{"compound": "fcc Cu symmetric tilt Σ5 (310)/[001] GB with Bi solute", "system": "substituting for Cu 2.7 Å from the boundary plane, one solute atom per 0.81 nm²", "method": "r²SCAN", "remark": "this method missed its lab check", "segregation energy from a substitutional site in bulk Cu (negative if bound) [eV]": -0.40}